First-principles data

Formula; Symmetry; Functional; Result
BaSr2In2As4; C2/m, No. 12; r²SCAN+rVV10; "mean Bader basin volume (Ba) 26.6 Å³; mean Bader basin volume (Sr) 21.4 Å³; mean Bader basin volume (In) 23.1 Å³; mean Bader basin volume (As) 36.4 Å³"
Sc4Sb3Se; Pmm2, No. 25; r2SCAN; "elastic constant (C44) 61.9 GPa; elastic constant (C55) 35.3 GPa; elastic constant (C66) 60.6 GPa"